When Ta replacing Si (Ta(Si)) in 3C-SiC in F-43m (charge +1) is calculated with r2SCAN + T-matrix (remark: not checked against measurements; the defect's scattering is probably a little low; a charged defect's resonance can depend on the cell's size), the minimum resonant phonon-scattering frequency, sharp or broad, from the phase shifts δ(ω) is 4.0 THz.